[r2SCAN+rVV10] CeNiCd (space group P6̄2m): E_form = -0.24 eV/atom
[BEEF-vdW] TaNbMn (space group Imma), ferromagnetic order (remark: doubtful: it includes the strain energy of another functional's geometry): E_form = 0.00 eV/atom
[r2SCAN meta-GGA] ordered Mg₀.₅Cd₀.₅Se (space group P3m1): E_form = -1.11 eV/atom
[PET-MAD-S 1.6 (machine-learned potential)] NbSnTe₄ (space group C2/m) (remark: doubtful: it includes the strain energy of another functional's geometry): E_form = -0.33 eV/atom
[DFT-LDA] Pd₄Ag₅ (space group C2/m) (remark: doubtful: it includes the strain energy of another functional's geometry): E_form = -0.02 eV/atom
[DFT (PBEsol)] ordered Na₃OCl₀.₅Br₀.₅ (space group Cmmm): E_form = -1.46 eV/atom
[PET-OMat-S (machine-learned potential)] TiReFe₄ (space group F4̄3m): E_form = -0.13 eV/atom
[r2SCAN meta-GGA] Be₅Fe (space group F4̄3m), ferromagnetic order: E_form = -0.03 eV/atom